DFT results

With r²SCAN+rVV10, we obtain for amorphous Hf₀.₉Al₀.₀₅La₀.₀₅O₁.₉₅ (remark: a learned potential made the glass; this method failed its lab check; its conductivities tend to be low) a Allen-Feldman thermal conductivity at 300 K of 0.845 W/(m K) and a thermal diffusivity at 300 K of 0.336 mm²/s. Calculations on amorphous In48Sn45Ga7 oxide with r²SCAN+rVV10 (remark: a learned potential made the glass; this method failed its lab check; its conductivities tend to be low) yield a Allen-Feldman thermal conductivity at 300 K of 0.803 W/(m K) and a thermal diffusivity at 300 K of 0.325 mm²/s. Calculations on amorphous Al₀.₆₄Si₀.₂₉Mg₀.₀₇O₁.₆₁ with r²SCAN+rVV10 (remark: a learned potential made the glass; this method failed its lab check; its conductivities tend to be low) yield a Allen-Feldman thermal conductivity at 300 K of 1.23 W/(m K) and a thermal diffusivity at 300 K of 0.550 mm²/s. With r²SCAN+rVV10, we obtain for amorphous As₃₆S₃₃Se₃₁ (remark: a learned potential made the glass; this method failed its lab check; its conductivities tend to be low) a Allen-Feldman thermal conductivity at 300 K of 0.155 W/(m K) and a thermal diffusivity at 300 K of 0.112 mm²/s. Calculations on amorphous Al₀.₆₃Sr₀.₂₁K₀.₁₆O₁.₂₃₅ with r²SCAN+rVV10 (remark: a learned potential made the glass; this method failed its lab check; its conductivities tend to be low) yield a Allen-Feldman thermal conductivity at 300 K of 0.798 W/(m K) and a thermal diffusivity at 300 K of 0.396 mm²/s. Calculations on amorphous Ga₁₄Ge₁₁S₇₅ with r²SCAN+rVV10 (remark: a learned potential made the glass; this method failed its lab check; its conductivities tend to be low) yield a Allen-Feldman thermal conductivity at 300 K of 0.191 W/(m K) and a thermal diffusivity at 300 K of 0.136 mm²/s. Calculations on amorphous Zr₀.₆₄Hf₀.₃₆O₂ with r²SCAN+rVV10 (remark: a learned potential made the glass; this method failed its lab check; its conductivities tend to be low) yield a Allen-Feldman thermal conductivity at 300 K of 0.949 W/(m K) and a thermal diffusivity at 300 K of 0.373 mm²/s. With r²SCAN+rVV10, we obtain for amorphous As₂₁Ge₁₅Se₁₅Te₄₉ (remark: a learned potential made the glass; this method failed its lab check; its conductivities tend to be low) a Allen-Feldman thermal conductivity at 300 K of 0.127 W/(m K) and a thermal diffusivity at 300 K of 0.104 mm²/s.